Computed values

Formula; Space group; System; Functional; Remark; Surface energy per unit area [J m⁻²]
(110) cubic HfO2 surface; #225; -; r²SCAN; perhaps lowered by a distortion; 1.38
(041) Pd5ZnAl2 surface; #55; -; r2SCAN+rVV10; -; 1.81
(110) ordered Mg0.75Zn0.25Te surface; #121; -; r2SCAN+rVV10; -; 0.46
Ba2NiUO6; Fm-3m; (210) surface; r2SCAN+U; -; 1.01